DFT results

compound, space group, functional, remark, heat of formation [eV/atom]
Ti6IrBi, Pm-3, HSE06, -, -0.4
La4YZr3Bi2Sb2, C2, HSE06, doubtful: it includes the strain energy of another functional's geometry, -0.8
PtCoGa, C2/m, LDA, doubtful: it includes the strain energy of another functional's geometry, -0.3
MgTiCl6, P3, mBEEF, doubtful: it includes the strain energy of another functional's geometry, -1.8